DFT results

optPBE-vdW predicts that TiV2SnO (Cmcm) has a computed band gap of 0.00 eV.

HISS+SOC predicts that the (100) surface plane of In2AlAs2Sb (I-4m2) (8.6 Å thin film) has an electron affinity of 3.78 eV.

SCAN+rVV10 predicts that the point defect Si_Ga in GaAl2AsSb2 (I-4m2) (1/5 substitution) (remark: doubtful: it includes the strain energy of another functional's geometry) has a substitution energy of 1.59 eV.

r²SCAN gives the point defect Ge_Ga in In2GaAs2Sb (P-3m1) (1/4 substitution) a substitution energy of 0.46 eV.